## Ti3PbO7 (#11), -2% uniaxial strain along [100]
r2SCAN meta-GGA results
computed lowest direct bandgap: 2.712 eV